Computed values

## clean ruthenium (0001) surface, reaction [C2H3O2]* + HfCp2Cl2 → Cl* + [C2H3O2]Hf(C5H5)2Cl* (HfCp2Cl2 = dichlorobis(cyclopentadienyl)hafnium) at a full inhibitor layer of acetic acid (bound by AcOH → C2H3O2* + ½ H2; 7.6 per nm²), 1.57 nm² cell, gas at 10 Pa
transition-state theory on r²SCAN+rVV10 results
remark: not checked against measurements; from a constrained structure, not a true saddle; the final products' energy is unknown; with estimated vibrations
common logarithm of the net per-site reaction rate in s⁻¹ at 150 °C, competition from other reactions ignored: -40.3
common logarithm of the net per-site reaction rate in s⁻¹ at 250 °C, competition from other reactions ignored: -33.0
common logarithm of the net per-site reaction rate in s⁻¹ at 350 °C, competition from other reactions ignored: -28.1

## amorphous SiO2 with 4.1 OH per nm², reaction GeH4 → GeH3* + H* (with the H going to the surface's O, opening one of the surface's Si-O bonds), 1.45 nm² cell, gas at 10 Pa
transition-state theory on ωB97M-V//r²SCAN+rVV10 results
remark: r2SCAN+rVV10 missed its lab check on sticking probabilities; one patch of a glass that a learned potential made; the product can fall back, so it assumes a further step that takes 1 s; the reference surface relaxed to a lower form; the slab has a lower form; with estimated vibrations
common logarithm of the net per-site reaction rate in s⁻¹ at 150 °C, competition from other reactions ignored: -25.9
common logarithm of the net per-site reaction rate in s⁻¹ at 250 °C, competition from other reactions ignored: -20.7
common logarithm of the net per-site reaction rate in s⁻¹ at 350 °C, competition from other reactions ignored: -17.3
common logarithm of the net per-site reaction rate in s⁻¹ at 450 °C, competition from other reactions ignored: -16.2

## clean tungsten (110) surface, reaction [S]* + Mo(PhEt)2 → [S]Mo(PhEt)* + PhEt (Mo(PhEt)2 = bis(ethylbenzene)molybdenum) at a full inhibitor layer of butanethiol (bound by BuSH → C4H9* + S* + ½ H2; 2.7 per nm²), 1.48 nm² cell, gas at 10 Pa
transition-state theory on r²SCAN+rVV10 results
remark: not checked against measurements; a structure isn't fully relaxed; from a constrained structure, not a true saddle; with estimated vibrations
common logarithm of the net per-site reaction rate in s⁻¹ at 150 °C, competition from other reactions ignored: -18.9
common logarithm of the net per-site reaction rate in s⁻¹ at 250 °C, competition from other reactions ignored: -15.8
common logarithm of the net per-site reaction rate in s⁻¹ at 350 °C, competition from other reactions ignored: -13.7

## bare amorphous HfO<sub>2</sub> substrate, reaction HfCl4 → HfCl3* + Cl*, 1.19 nm² cell, gas at 10 Pa
transition-state theory on HSE06-D3(BJ)//r²SCAN+rVV10 results
remark: r2SCAN+rVV10 missed its lab check on sticking probabilities; an unconfirmed saddle; one patch of a glass that a learned potential made; other bonds change too; the adsorbed molecule has a nearly broken bond; the product can fall back, so it assumes a further step that takes 1 s; with estimated vibrations
common logarithm of the net per-site reaction rate in s⁻¹ at 150 °C, competition from other reactions ignored: 3.4
common logarithm of the net per-site reaction rate in s⁻¹ at 250 °C, competition from other reactions ignored: 2.8
common logarithm of the net per-site reaction rate in s⁻¹ at 350 °C, competition from other reactions ignored: 2.4
common logarithm of the net per-site reaction rate in s⁻¹ at 450 °C, competition from other reactions ignored: 2.0

## a-Si<sub>3</sub>N<sub>4</sub> with an areal density of 4.3 per nm² for NH<sub>2</sub> and 4.3 per nm² for NH, reaction [C2H3O2]* + Hf(MeCp)2Me(OMe) → Me* + [C2H3O2]Hf(MeCp)2(OMe) (Hf(MeCp)2Me(OMe) = methoxo(methyl)bis(methylcyclopentadienyl)hafnium) at a full inhibitor layer of acetic acid (bound by AcOH + NH2* → C2H3O2* + NH3; 4.3 per nm²), less one molecule per cell,, 1.16 nm² cell, gas at 10 Pa
transition-state theory on rev-vdW-DF2//r²SCAN+rVV10 results
remark: not checked against measurements; an unconfirmed saddle; its edge-sharing tetrahedra may be unusually reactive; one patch of a glass that a learned potential made; the slab has a lower form; with estimated vibrations
common logarithm of the net per-site reaction rate in s⁻¹ at 150 °C, competition from other reactions ignored: -21.5
common logarithm of the net per-site reaction rate in s⁻¹ at 250 °C, competition from other reactions ignored: -18.4
common logarithm of the net per-site reaction rate in s⁻¹ at 350 °C, competition from other reactions ignored: -16.2

## amorphous Al2O3 with 7.2 OH per nm², reaction Ru(C6H6)(chd) → Ru(C6H6)* + chd (with further changes of bonds; Ru(C6H6)(chd) = (benzene)(1,3-cyclohexadiene)ruthenium), 1.11 nm² cell, gas at 10 Pa
transition-state theory on r²SCAN+rVV10 results
remark: this method missed its lab check on sticking probabilities; a lower path may exist; crowded by its periodic images; includes a surface proton's move; one patch of a glass that a learned potential made; other bonds change too; the slab has a lower form; with estimated vibrations
common logarithm of the net per-site reaction rate in s⁻¹ at 150 °C, competition from other reactions ignored: -16.2
common logarithm of the net per-site reaction rate in s⁻¹ at 250 °C, competition from other reactions ignored: -13.6
common logarithm of the net per-site reaction rate in s⁻¹ at 350 °C, competition from other reactions ignored: -11.8
common logarithm of the net per-site reaction rate in s⁻¹ at 450 °C, competition from other reactions ignored: -10.5

## amorphous MoO<sub>3</sub>, OH coverage 4.1 nm⁻² (native MoOx model), reaction O-H* + HfI4 → O-HfI3* + HI, 1.46 nm² cell, gas at 10 Pa
transition-state theory on optB88-vdW//r²SCAN+rVV10 results
remark: r2SCAN+rVV10 missed its lab check on sticking probabilities; a structure isn't fully relaxed; includes a rearrangement of the surface; one patch of a glass that a learned potential made
common logarithm of the net per-site reaction rate in s⁻¹ at 150 °C, competition from other reactions ignored: 4.0
common logarithm of the net per-site reaction rate in s⁻¹ at 250 °C, competition from other reactions ignored: 3.9
common logarithm of the net per-site reaction rate in s⁻¹ at 350 °C, competition from other reactions ignored: 3.9
common logarithm of the net per-site reaction rate in s⁻¹ at 450 °C, competition from other reactions ignored: 3.9

## bare TiN(100), reaction Mo(C6H6)2 → C12H11Mo* + H* (by C-H scission, with the H going to the surface's N), 1.16 nm² cell, gas at 10 Pa
transition-state theory on r²SCAN+rVV10 results
remark: this method missed its lab check on sticking probabilities; a structure isn't fully relaxed; the product can fall back, so it assumes a further step that takes 1 s; with estimated vibrations
common logarithm of the net per-site reaction rate in s⁻¹ at 150 °C, competition from other reactions ignored: -12.9
common logarithm of the net per-site reaction rate in s⁻¹ at 250 °C, competition from other reactions ignored: -13.0
common logarithm of the net per-site reaction rate in s⁻¹ at 350 °C, competition from other reactions ignored: -13.1
common logarithm of the net per-site reaction rate in s⁻¹ at 450 °C, competition from other reactions ignored: -13.1

## Cl-capped silicon (100)-(2×1) surface, one Cl on each atom of the dimers, reaction Cl* + Ge2H6 → H* + GeH2(GeH3)Cl, 1.18 nm² cell, gas at 10 Pa
transition-state theory on optB88-vdW//r²SCAN+rVV10 results
remark: r2SCAN+rVV10 missed its lab check on sticking probabilities
common logarithm of the net per-site reaction rate in s⁻¹ at 150 °C, competition from other reactions ignored: -13.5
common logarithm of the net per-site reaction rate in s⁻¹ at 250 °C, competition from other reactions ignored: -10.9
common logarithm of the net per-site reaction rate in s⁻¹ at 350 °C, competition from other reactions ignored: -9.1
common logarithm of the net per-site reaction rate in s⁻¹ at 450 °C, competition from other reactions ignored: -7.8

## bare Ir(111), reaction MoOCl4 → MoOCl3* + Cl*, 1.02 nm² cell, gas at 10 Pa
transition-state theory on optB88-vdW//r²SCAN+rVV10 results
remark: r2SCAN+rVV10 missed its lab check on sticking probabilities; a lower, reacted state exists; other bonds change too; the adsorbed molecule has a nearly broken bond; the product can fall back, so it assumes a further step that takes 1 s
common logarithm of the net per-site reaction rate in s⁻¹ at 150 °C, competition from other reactions ignored: 1.8
common logarithm of the net per-site reaction rate in s⁻¹ at 250 °C, competition from other reactions ignored: 1.5
common logarithm of the net per-site reaction rate in s⁻¹ at 350 °C, competition from other reactions ignored: 1.3
common logarithm of the net per-site reaction rate in s⁻¹ at 450 °C, competition from other reactions ignored: 1.2

## monoclinic ZrO<sub>2</sub>(-111), hydroxylated (4.5 bridging OH per nm²), reaction O-H* + Zr(NMe2)4 → O-Zr(NMe2)3* + HNMe2 (Zr(NMe2)4 = tetrakis(dimethylamido)zirconium) at a full inhibitor layer of (dimethylamino)trimethylsilane (bound by SiMe3(NMe2) + H* → SiC3H9* + C2H7N; 3.0 per nm²), 1.33 nm² cell, gas at 10 Pa
transition-state theory on r²SCAN+rVV10 results
remark: not checked against measurements; a higher saddle may lie on the way; no saddle was found; the products lie above the transition state; with estimated vibrations
common logarithm of the net per-site reaction rate in s⁻¹ at 150 °C, competition from other reactions ignored: -41.5
common logarithm of the net per-site reaction rate in s⁻¹ at 250 °C, competition from other reactions ignored: -35.0
common logarithm of the net per-site reaction rate in s⁻¹ at 350 °C, competition from other reactions ignored: -30.5

## H-capped germanium (100)-(2×1) surface, one H on each atom of the dimers, reaction Ge-H* + BCl3 → Ge-Cl* + BHCl2, 1.28 nm² cell, gas at 10 Pa
transition-state theory on rev-vdW-DF2//r²SCAN+rVV10 results
remark: this method missed its lab check on sticking probabilities
common logarithm of the net per-site reaction rate in s⁻¹ at 150 °C, competition from other reactions ignored: -1.7
common logarithm of the net per-site reaction rate in s⁻¹ at 250 °C, competition from other reactions ignored: -1.3
common logarithm of the net per-site reaction rate in s⁻¹ at 350 °C, competition from other reactions ignored: -1.0
common logarithm of the net per-site reaction rate in s⁻¹ at 450 °C, competition from other reactions ignored: -0.8

## amorphous InGaZnO<sub>4</sub> surface with an OH density of 6.9 nm⁻², reaction MoO2Cl2 → MoO2Cl* + Cl* at a full inhibitor layer of aniline (bound by aniline + OH* → C6H6N* + H2O; 4.3 per nm²), less one molecule per cell,, 1.16 nm² cell, gas at 10 Pa
transition-state theory on r²SCAN+rVV10 results
remark: not checked against measurements; one patch of a glass that a learned potential made; the product can fall back, so it assumes a further step that takes 1 s; the slab has a lower form; with estimated vibrations
common logarithm of the net per-site reaction rate in s⁻¹ at 250 °C, competition from other reactions ignored: -5.9
common logarithm of the net per-site reaction rate in s⁻¹ at 400 °C, competition from other reactions ignored: -7.5
common logarithm of the net per-site reaction rate in s⁻¹ at 550 °C, competition from other reactions ignored: -8.5

## wurtzite CoO(0001) with 5.7 bridging OH per nm² (a model of native cobalt oxide), reaction HfCl4 → HfCl3* + Cl* at a full inhibitor layer of acetylacetone (enol) (bound by Hacac + OH* → C5H7O2* + H2O; 2.8 per nm²), 1.40 nm² cell, gas at 10 Pa
transition-state theory on rev-vdW-DF2//r²SCAN+rVV10 results
remark: not checked against measurements; an unconfirmed saddle; other bonds change too; the product can fall back, so it assumes a further step that takes 1 s; this method nearly closes the oxide's gap; with estimated vibrations
common logarithm of the net per-site reaction rate in s⁻¹ at 150 °C, competition from other reactions ignored: 4.0
common logarithm of the net per-site reaction rate in s⁻¹ at 250 °C, competition from other reactions ignored: 3.7
common logarithm of the net per-site reaction rate in s⁻¹ at 350 °C, competition from other reactions ignored: 3.4

## bare Cu(111), reaction [C2H3O2]* + Ru(dmbd)(CO)3 → [C2H3O2]Ru(dmbd)(CO)2* + CO (Ru(dmbd)(CO)3 = tricarbonyl(2,3-dimethylbutadiene)ruthenium) at a full inhibitor layer of acetic acid (bound by AcOH → C2H3O2* + ½ H2; 6.7 per nm²), less one molecule per cell,, 1.48 nm² cell, gas at 10 Pa
transition-state theory on optB88-vdW//r²SCAN+rVV10 results
remark: not checked against measurements; an unconfirmed saddle; with estimated vibrations
common logarithm of the net per-site reaction rate in s⁻¹ at 150 °C, competition from other reactions ignored: -19.3
common logarithm of the net per-site reaction rate in s⁻¹ at 250 °C, competition from other reactions ignored: -16.3
common logarithm of the net per-site reaction rate in s⁻¹ at 350 °C, competition from other reactions ignored: -14.2

## hydroxylated hexagonal La2O3(0001), with 10.0 OH per nm², reaction OH* + BuSH → SBu* + H2O (BuSH = butanethiol), 1.20 nm² cell, gas at 10 Pa
transition-state theory on rev-vdW-DF2//r²SCAN+rVV10 results
remark: this method missed its lab check on sticking probabilities; an upper limit; includes a rearrangement of the surface; no saddle was found; the slab has a lower form; the surface has many forms, and lower ones may exist
common logarithm of the net per-site reaction rate in s⁻¹ at 150 °C, competition from other reactions ignored: 4.1
common logarithm of the net per-site reaction rate in s⁻¹ at 250 °C, competition from other reactions ignored: 3.8
common logarithm of the net per-site reaction rate in s⁻¹ at 350 °C, competition from other reactions ignored: 3.6
common logarithm of the net per-site reaction rate in s⁻¹ at 450 °C, competition from other reactions ignored: 3.5

## clean (001) surface of C54-TiSi<sub>2</sub>, reaction [C4H9S]* + Ru(tmm)(CO)3 → [C4H9S]Ru(tmm)(CO)2* + CO (Ru(tmm)(CO)3 = tricarbonyl(trimethylenemethane)ruthenium) at a full inhibitor layer of butanethiol (bound by BuSH → C4H9S* + H*; 5.1 per nm²), 1.57 nm² cell, gas at 10 Pa
transition-state theory on rev-vdW-DF2//r²SCAN+rVV10 results
remark: not checked against measurements; a structure isn't fully relaxed; from a constrained structure, not a true saddle; the final products' energy is unknown; the slab has a lower form; with estimated vibrations
common logarithm of the net per-site reaction rate in s⁻¹ at 150 °C, competition from other reactions ignored: -54.7
common logarithm of the net per-site reaction rate in s⁻¹ at 250 °C, competition from other reactions ignored: -44.7
common logarithm of the net per-site reaction rate in s⁻¹ at 350 °C, competition from other reactions ignored: -37.9

## amorphous TiO2 with 4.1 OH per nm², reaction O-H* + Ru(cymene)(chd) → O-Ru(cymene)(chd·H)* (Ru(cymene)(chd) = (1,3-cyclohexadiene)(p-cymene)ruthenium), 1.46 nm² cell, gas at 10 Pa
transition-state theory on rev-vdW-DF2//r²SCAN+rVV10 results
remark: this method missed its lab check on sticking probabilities; a lower path may exist; one patch of a glass that a learned potential made; the product can fall back, so it assumes a further step that takes 1 s
common logarithm of the net per-site reaction rate in s⁻¹ at 150 °C, competition from other reactions ignored: 0.6
common logarithm of the net per-site reaction rate in s⁻¹ at 250 °C, competition from other reactions ignored: -2.6
common logarithm of the net per-site reaction rate in s⁻¹ at 350 °C, competition from other reactions ignored: -4.8
common logarithm of the net per-site reaction rate in s⁻¹ at 450 °C, competition from other reactions ignored: -6.4

## OH/4H-SiC(0001) (one OH on every first-layer Si), reaction Ru(tmm)(CO)3 → Ru(tmm)(CO)2* + CO (Ru(tmm)(CO)3 = tricarbonyl(trimethylenemethane)ruthenium), 0.98 nm² cell, gas at 10 Pa
transition-state theory on HSE06-D3(BJ)//r²SCAN+rVV10 results
remark: r2SCAN+rVV10 missed its lab check on sticking probabilities; a higher saddle may lie on the way; on the hexagonally stacked one of this polytype's two terraces
common logarithm of the net per-site reaction rate in s⁻¹ at 150 °C, competition from other reactions ignored: -16.4
common logarithm of the net per-site reaction rate in s⁻¹ at 250 °C, competition from other reactions ignored: -13.3
common logarithm of the net per-site reaction rate in s⁻¹ at 350 °C, competition from other reactions ignored: -11.1
common logarithm of the net per-site reaction rate in s⁻¹ at 450 °C, competition from other reactions ignored: -9.5

## Cu<sub>2</sub>O(100) with a bridging OH density of 5.6 nm⁻², as a model of the native oxide on Cu, reaction O-H* + Ru(C6H6)(chd) → O-Ru(chd)(C6H6·H)* (Ru(C6H6)(chd) = (benzene)(1,3-cyclohexadiene)ruthenium), 1.43 nm² cell, gas at 10 Pa
transition-state theory on optB88-vdW//r²SCAN+rVV10 results
remark: r2SCAN+rVV10 missed its lab check on sticking probabilities; a lower path may exist; the product can fall back, so it assumes a further step that takes 1 s; with estimated vibrations
common logarithm of the net per-site reaction rate in s⁻¹ at 150 °C, competition from other reactions ignored: -15.9
common logarithm of the net per-site reaction rate in s⁻¹ at 250 °C, competition from other reactions ignored: -15.5
common logarithm of the net per-site reaction rate in s⁻¹ at 350 °C, competition from other reactions ignored: -15.1
common logarithm of the net per-site reaction rate in s⁻¹ at 450 °C, competition from other reactions ignored: -14.8

## clean molybdenum (110) surface, reaction [C5H7O2]* + MoO2Cl2 → Cl* + [C5H7O2]MoO2Cl* at a full inhibitor layer of acetylacetone (enol) (bound by Hacac → C5H7O2* + ½ H2; 3.3 per nm²), 1.54 nm² cell, gas at 10 Pa
transition-state theory on rev-vdW-DF2//r²SCAN+rVV10 results
remark: not checked against measurements; an unconfirmed saddle; the adsorbed precursor is ionized, so this holds only at about one per cell; the product can fall back, so it assumes a further step that takes 1 s; with estimated vibrations
common logarithm of the net per-site reaction rate in s⁻¹ at 250 °C, competition from other reactions ignored: -12.4
common logarithm of the net per-site reaction rate in s⁻¹ at 400 °C, competition from other reactions ignored: -12.8
common logarithm of the net per-site reaction rate in s⁻¹ at 550 °C, competition from other reactions ignored: -13.1

## bare Pt(111), reaction Ru(tmm)(CO)3 → Ru(tmm)(CO)2* + CO* (Ru(tmm)(CO)3 = tricarbonyl(trimethylenemethane)ruthenium) at a full inhibitor layer of ethanol (bound by EtOH → C2H5O* + ½ H2; 4.2 per nm²), less one molecule per cell,, 1.67 nm² cell, gas at 10 Pa
transition-state theory on r²SCAN+rVV10 results
remark: not checked against measurements; from a constrained structure, not a true saddle; the product can fall back, so it assumes a further step that takes 1 s; the top may be a constrained point on the way into the layer; with estimated vibrations
common logarithm of the net per-site reaction rate in s⁻¹ at 150 °C, competition from other reactions ignored: -6.1
common logarithm of the net per-site reaction rate in s⁻¹ at 250 °C, competition from other reactions ignored: -7.5
common logarithm of the net per-site reaction rate in s⁻¹ at 350 °C, competition from other reactions ignored: -8.5

## clean cobalt (0001) surface, reaction Ru(tmm)(CO)3 → C7H5O3Ru* + H* (by C-H scission; Ru(tmm)(CO)3 = tricarbonyl(trimethylenemethane)ruthenium) at a full inhibitor layer of 3-hexyne (bound by hexyne → C6H9* + ½ H2; 3.4 per nm²), less one molecule per cell,, 1.47 nm² cell, gas at 10 Pa
transition-state theory on optB88-vdW//r²SCAN+rVV10 results
remark: not checked against measurements; an unconfirmed saddle; assumes that the H is carried off; the reference layer relaxed to a lower form; with estimated vibrations
common logarithm of the net per-site reaction rate in s⁻¹ at 150 °C, competition from other reactions ignored: -0.2
common logarithm of the net per-site reaction rate in s⁻¹ at 250 °C, competition from other reactions ignored: -0.5
common logarithm of the net per-site reaction rate in s⁻¹ at 350 °C, competition from other reactions ignored: -0.6

## W native oxide, modeled as a-WO<sub>3</sub> with 4.1 OH/nm², reaction O-H* + Hf(NMe2)4 → O-Hf(NMe2)3* + HNMe2 (Hf(NMe2)4 = tetrakis(dimethylamido)hafnium) at a full inhibitor layer of (dimethylamino)trimethylsilane (bound by SiMe3(NMe2) + H* → SiC3H9* + C2H7N; 2.7 per nm²), less one molecule per cell,, 1.46 nm² cell, gas at 10 Pa
transition-state theory on r²SCAN+rVV10 results
remark: not checked against measurements; from a constrained structure, not a true saddle; may be too low, as electrons probably enter the slab's coarsely sampled conduction band; one patch of a glass that a learned potential made; the top may be a constrained point on the way into the layer; with estimated vibrations
common logarithm of the net per-site reaction rate in s⁻¹ at 150 °C, competition from other reactions ignored: -14.1
common logarithm of the net per-site reaction rate in s⁻¹ at 250 °C, competition from other reactions ignored: -12.5
common logarithm of the net per-site reaction rate in s⁻¹ at 350 °C, competition from other reactions ignored: -11.4